Computed values

Si0.5Ge0.5(100) with the buckled-dimer p(2×2) reconstruction, originally bare, with an adsorbed H density of 9.8 atoms nm⁻², removal of one surface atom as GeH4(g), in-plane supercell area: 1.23 nm2 by RPBE//r2SCAN+rVV10 (remark: not checked against measurements; a rebuilt layer, which a real surface needn't reach; an upper bound; one random arrangement of the alloy) -> ΔE_rem (minimum over sites found, any ligands supplied by the surface) 2.24 eV
germanium (Ge) [Fd-3m], Ag dopant on the Ge lattice site at the Shockley partial with 30° between its line and Burgers vector, Burgers vector 1/6⟨112⟩, line along ⟨110⟩, glide plane (111), core structure: glide set, with its core atoms paired along the line, one defect per 16.1 Å of line by HSE06 on r2SCAN geometries (remark: the same calculation in r2SCAN missed its lab check in Si; an electronic state is unsure) -> binding energy to the dislocation (positive = attractive) at a Fermi level 0.11 eV above the VBM 1.34 eV, binding energy to the dislocation (positive = attractive) at a Fermi level 0.61 eV above the VBM 1.36 eV
Mg-doped polar orthorhombic (Pca2_1) ZrO2 with Mg on 3.12% of cation sites, compensating vacancies on 1.56% and uncompensated vacancies on 3.12% of the O sites, unstressed, disorder represented by a single Zr31MgO61 quasirandom cell by r2SCAN+rVV10 -> cell volume normalized per cation site 33.69 Å3, avg. polar displacement of anions vs. ideal fluorite lattice sites 0.270 angstrom
amorphous 3:1:1 indium-gallium-zinc oxide, In atom (bonded to 5 O at 2.06 to 2.32 Å), sample 8, generated by quenching, no defect introduced by HSE06 on r2SCAN geometries (remark: such values missed their lab check, which had only other elements; a learned potential made the glass; the sign means little, as η is near 1) -> QCC C_Q for In-115 120 MHz
I elimination from adsorbed SiH2I2 to adsorbed SiH2I on Si-terminated RhSi(011) (MnP-type, lattice axes b < a < c) carrying 8.8 Cl/nm², periodic surface cell of 1.58 square nanometres by harmonic transition-state theory on r2SCAN+rVV10//rev-vdW-DF2 (remark: the same calculation in rev-vdW-DF2 missed its lab check on clean surfaces' barriers; a lower path may have been missed; any barrier to entering the layer is left out) -> log₁₀ of the reaction probability per gas-surface collision at 300 °C, without blocking by the layer -7.5
surface step Al(N(CH3)2)3(a) → Al(N(CH3)2)2(a) + N(CH3)2(a) over the Al-terminated (100) surface of NiAl by RPBE//rev-vdW-DF2 (remark: this method puts whole depositions too far uphill) -> energy of reaction with all species adsorbed separately -0.29 eV
thermal ALD of ZrAl3 on Al-terminated D023-ZrAl3(110) from ZrI4, then Al(CH3)2Cl, then H2, doses: 10 Pa for 2 s then 100 Pa for 10 s then 100 Pa for 10 s, with 5 s purges by a mean-field microkinetic model on rev-vdW-DF2 (worse than guessing on published processes) (remark: this model missed its lab check; saturation is unsure, as dense layers rebuild the surface; growth, with solid C favoured; the amount may depend on the film's assumed reach; the co-reactant alone keeps depositing its own metal) -> net growth per cycle of aluminum at a deposition temperature of 400 °C 7.5 atoms/nm², net growth per cycle of zirconium at a deposition temperature of 400 °C 2.5 atoms/nm²
surface reaction Si3H8(ads) → SiH3SiH2SiH2(ads) + H(ads) on Ni/Si-terminated NiSi(111) initially covered with PF3 at 2.6 per nm², periodic surface cell of 1.16 square nanometres by harmonic transition-state theory on rev-vdW-DF2 (remark: this method missed its lab check on clean surfaces' barriers; any barrier to entering the layer is left out) -> log₁₀ of the reaction probability per gas-surface collision at 300 °C, without blocking by the layer -2.5
As-vacancy defect near the interface between Al2O3 and In0.5Ga0.5As(110), In0.5Ga0.5As side of interface 1 (upper (110) face, against Al2O3), 3.1 Å deep, coordinated by 2 Ga + 2 In by TASK (remark: one site in one model; one charge is only metastable; includes a wider rearrangement of the stack; not converged with the cell's size; the same calculation in HSE06 missed its lab check) -> thermodynamic charge transition level ε(-1/-2) referenced to the In0.5Ga0.5As valence band maximum 1.01 eV, thermodynamic charge transition level ε(-1/-3) referenced to the In0.5Ga0.5As valence band maximum 1.05 eV, thermodynamic charge transition level ε(-2/-3) referenced to the In0.5Ga0.5As valence band maximum 1.10 eV
HCOOH* → CHOH* + O* on Ir(111) precovered with 2.9 PF3/nm², periodic surface cell of 1.03 square nanometres by r2SCAN+rVV10//rev-vdW-DF2 (remark: the same calculation in rev-vdW-DF2 missed its lab check on clean surfaces' barriers) -> Ea from the adsorbed reactant 0.99 eV, reverse activation energy relative to the separately adsorbed products 0.80 eV, transition-state energy relative to that on the clean surface, both referenced to the gas phase 0.05 eV
Si on Hf's site near the interface of HfO2/SiO2 on Si(001), 0.1 Å into the amorphous SiO2 from interface 3, the second interface of SiO2 with HfO2, at a site bonded to 7 O, Fermi level at the VBM of Si, against Si and hcp Hf by DFT-r2SCAN (remark: one site in one model; includes a wider rearrangement of the stack; not checked against measurements) -> formation energy of the defect with charge q = 0 3.23 eV
initially bare Mo(211), after adsorbing 4.1 S per nm², reaction H2S(g) → S(surface) + H2(g), 0.97 nm² cell by r2SCAN+rVV10 (remark: this method missed its lab check; r2SCAN+rVV10's magnetism here may be an artefact) -> ΔEr averaged over coverage from 0 to this value -3.01 eV
gaseous PCl, name: phosphorus monochloride by binary-encounter-Bethe (BEB) theory on G0W0 levels//ωB97X-D3(BJ) (remark: not checked against measurements) -> total electron-impact ionization cross section at 70 eV 7.18 Å², total electron-impact ionization cross section at 100 eV 6.70 Å², total electron-impact ionization cross section at 200 eV 4.99 Å², total electron-impact ionization cross section at 500 eV 2.78 Å², total electron-impact ionization cross section at 1000 eV 1.65 Å²
Cu_Al at the CSL interface between NiAl(110) and wurtzite AlN(000-1) with N termination of the AlN, 0.93 nm² of interface per solute atom, surface cell ratio 8:11, relative rotation 12.4°, residual AlN strain 3.7% / -2.7% by DFT-r2SCAN (remark: this method missed its lab check; an idealized interface, with no sites tried inside the AlN; the conductor would break within itself first) -> Rice-Wang change in work of separation per solute atom, solute on the NiAl fracture surface (negative if embrittling) -0.08 eV, change in Griffith work of interfacial separation due to the solute, per unit area, solute on the NiAl free surface after cleavage -0.01 J/m2
amorphous Ga-Zn oxide (Ga:Zn = 1:1), Zn atom (with a share of the trapped electrons; neighbours O at 1.92, 2.04 and 2.14 Å; nearest metal Ga at 2.35 Å; 2.36 Å from the defect) at an O vacancy holding one H (charge -1; as H on metal; the missing O was bonded to 2 Ga and 1 Zn; nearest metals Ga at 1.8 Å, Ga at 1.8 Å, Zn at 2.4 Å, Zn at 3.0 Å and Zn at 3.3 Å) by DFT-r2SCAN (remark: not checked against measurements; a learned potential made the glass; metals trap two of the electrons; without the cell's charged background, about 0.2 eV higher per unit of positive charge; with the core hole its sign may differ) -> initial-state Zn 1s core-level binding energy shift relative to the Zn average in the defect-free film 0.47 eV, initial-state Zn 1s core-level shift (CLS) from the same atom's binding energy in the pristine structure 0.38 eV
bare W(100) surface, one impact of a neutral 25 eV He atom, incidence ⊥ surface, top-layer W 0.55 Å off the incident axis, another W 1.49 Å off it at depth 1.5 Å, slab T = 0 K, depth from the top host atom (+ below, − above) by r2SCAN molecular dynamics (remark: one trajectory, not a mean) -> projectile kinetic energy at 13.1 fs 22.04 eV, projectile kinetic energy at 17.1 fs 23.15 eV, projectile kinetic energy at 22.9 fs 23.40 eV, projectile kinetic energy at 28.7 fs 23.77 eV, projectile kinetic energy at 32.5 fs 23.80 eV
gallium(III) arsenide (GaAs), Fe interstitial defect, charge +1, spin 3/2, about C3v symmetry, nucleus: As with 4 Ga at 2.47 to 2.49 Å and 1 Fe at 2.88 Å, 2.88 Å from the atom with the most spin, mean of 3 alike by PBEsol on HSE06 geometries -> eQV_zz/h at the ⁷⁵As nucleus 38.9 MHz, net unpaired spin inside the atomic Voronoi polyhedron 0.000 electrons
a-InGaZnO4 (cooling rate 3 K/ps), Ga atom (bonded to 4 O; 3.78 Å from the defect) at an O vacancy (charge 0; the missing O was bonded to 2 In and 1 Ga; nearest metals In at 1.4 Å, In at 2.3 Å, Ga at 2.4 Å, In at 3.1 Å and Zn at 3.2 Å) by HSE06 on r2SCAN geometries (remark: such values missed their lab check; a learned potential made the glass) -> ⁷¹Ga quadrupolar coupling constant C_Q 19.9 MHz
tantalum metal (Ta) [P42/mnm], interstitial Be diffusion by RPBE on r2SCAN geometries (remark: not checked against measurements; activation energies built on it missed their lab check) -> activation energy for migration in three dimensions 0.85 eV
In-Zn-O in the amorphous phase (In:Zn at. ratio 1:1), H atom (neighbours Zn at 1.83 Å (which has 4 O), In at 1.95 Å (5 O), In at 2.00 Å (5 O); nearest O at 2.36 and 2.37 Å) at an O vacancy with one H 4.6 Å away (charge -1; as H on metal; the missing O was bonded to 3 In and 1 Zn; the metals nearest to the vacant site are In at 1.7 Å, In at 2.3 Å, In at 2.5 Å, In at 2.5 Å and Zn at 3.5 Å) by DFT-r2SCAN (remark: such values missed their lab check, which had only other elements; a learned potential made the glass; it may ionize in a larger cell; metals trap two of the electrons, and in HSE06 such forms are almost never as stable as charge +1) -> NQCC C_Q for ²H -0.039 MHz, quadrupolar asymmetry 0.67
rhombohedral LAO [R-3c], complex of a substitutional N impurity at the O site and a H interstitial defect, ground-state configuration in each charge state by DFT-HSE06 (remark: rough, as the host's stress is far from linear; the pair may not be bound; not checked against measurements) -> (0/-2) charge transition level above the VBM at -1.5% hydrostatic volume change 5.180 eV, (0/-2) charge transition level above the VBM at +1.5% hydrostatic volume change 5.095 eV, defect level E(0/-2) − Ev, (001) biaxial strain of +2% 5.038 eV
In(CH3)3* on clean RuO2(110), adsorbed without dissociation, 0.85/nm² by r2SCAN+rVV10 (remark: this method missed its lab check; the slab's magnetism is unchecked; the slab's magnetism is probably much exaggerated; at best metastable, as a reacted form is lower in r2SCAN+rVV10) -> adsorption energy (negative if bound) -1.47 eV
silicon (Si), complex of Au at a substitutional site and a Fe interstitial defect, charge +1, spin 1, about Cs symmetry, nucleus: Si with 4 Si at 2.34 to 2.40 Å and 1 Fe at 2.57 Å, 2.57 Å from the atom with the most spin by PBEsol on HSE06 geometries (remark: another electronic state than HSE06's; may be spin-contaminated; the isotropic part lacks core polarization) -> isotropic hyperfine interaction with the ²⁹Si nucleus -7.67 MHz, b(²⁹Si) (A∥ = a + 2b) 2.43 MHz
free-standing Hf0.5Zr0.5O2 slab (parent phase: antipolar orthorhombic Pbca, orientation: (001), cation layers: 6), indexed on a 10.0 × 5.2 × 5.1 Å cell, Hf and Zr in alternate planes, bare, 2 Y for Hf and 1 O vacancy per 53 Å² cell, dopants in the outermost cation layer by one-shot HSE06 on r2SCAN+rVV10 orbitals and geometries (remark: not checked against measurements; includes a lasting rearrangement of the host; the k-mesh can miss a band edge) -> ionisation energy at the face closer to the dopants 7.60 eV, far-side ionization potential (IP) 7.71 eV, electron affinity χ on the dopant side 2.61 eV, electron affinity of the far surface 2.71 eV, theoretical Eg (counting any surface states) 5.0 eV
alpha-Al2O3 [R-3c], N on O's site, net spin 0 μB at charge +1 and 1 μB at charge 0 by DFT-r2SCAN (remark: the spin is unsure; a lower electronic state was found; one vibration describes it poorly; such values missed their lab check) -> HR factor, q = +1, starting at the q = 0 geometry 17, effective phonon energy ħΩ in charge state +1, along the +1/0 configuration coordinate 57 meV, HR factor, q = 0, starting at the q = +1 geometry 83, effective phonon energy ħΩ in charge state 0, along the +1/0 configuration coordinate 52 meV, full width at half maximum of the emission band at 0 K for electron capture at charge +1 1.33 eV
Cr at the Σ13 (31-40) symmetric tilt grain boundary about [0001] in hcp Ru, Γ = 1/0.83 atoms/nm² by RPBE (remark: the same calculation in r2SCAN missed its lab check) -> ΔE_seg for the most stable segregation site, bulk Ru substitutional reference (negative = attractive) -0.39 eV
CH3N(CH)CHCH adsorbate on the Co/Si-terminated CoSi2(110) facet by rev-vdW-DF2 -> minimum adsorbate–surface C–Si distance 1.88 angstrom, minimum adsorbate–surface C–Co distance 2.07 angstrom, d_C–C of the adsorbed species 1.41 angstrom, maximum C–N bond distance in the adsorbate 1.47 angstrom
C replacing O near the interface of an amorphous Al2O3 layer on amorphous InGaZn4O7, depth in a-InGaZn4O7 = 1.9 Å, relative to interface 1 by TASK (remark: one site in one model; a metastable level in HSE06; includes a wider rearrangement of the stack; the same calculation in HSE06 missed its lab check) -> (+4/+3) charge transition level above the a-InGaZn4O7 VBM 1.19 eV, (+3/+2) charge transition level above the a-InGaZn4O7 VBM 1.25 eV
Cl on O's site in amorphous In-Zn oxide (In:Zn = 2:1) by DFT-r2SCAN (remark: a learned potential made the glass; not checked against measurements; only 4 of 8 sites gave a value; a lower hop is often missed; one hop doesn't show how mobile it is; the sites that gave a value needn't be typical) -> spread (standard deviation) across sites of the lowest one-hop diffusion barrier of Cl, charge +1 0.93 eV
gallium(III) nitride (GaN), complex of a substitutional Fe impurity at the Ga site and a substitutional Mg impurity at the Ga site, charge -1, Cs symmetry, local vibrational mode: the highest of 3, in a phonon gap by DFT-r2SCAN -> fractional contribution to the mode's kinetic energy from the smaller contributor of 2 nitrogen atoms 2.03 Å from the defect's magnesium 0.02, mode kinetic energy fraction on the 5th-largest contributor of 5 nearby Ga atoms 0.02, tilt of the defect Mg atom's oscillation direction away from the c-axis 89 °
amorphous In-Ga-Zn oxide (In:Ga:Zn = 4:1:1), O atom (bonded to 3 In and 1 Zn; 3.71 Å from the defect) at an O vacancy holding two H (charge +2; as one H on metal and a hydroxyl; the missing O was bonded to 3 In and 1 Zn; nearest metals In at 2.1 Å, In at 2.3 Å, Zn at 2.3 Å, In at 2.6 Å and Ga at 3.3 Å) by HSE06 on r2SCAN geometries (remark: such values missed their lab check; a learned potential made the glass; the sign means little, as η is near 1) -> electric quadrupole coupling constant C_Q of the O-17 nucleus 2.48 MHz
gaseous SiMe2(SiMe3), name: dimethyl(trimethylsilyl)silicon by binary-encounter-Bethe (BEB) theory on Hartree-Fock orbitals with an ωB97M-V threshold (remark: this method missed its lab check) -> σ_max (total electron-impact ionization) 21.7 Å²